| Crystal | System | Theory | Remark | Energy of the solute at its most stable segregation site minus that on a substitutional site in bulk TiSi2 [eV] |
|---|---|---|---|---|
| Al substituting for Ti at the (101) twin boundary in C54 TiSi2 | one solute atom per 0.80 nm², with a the shortest axis and c the longest | DFT-r2SCAN | not checked against measurements | -0.22 |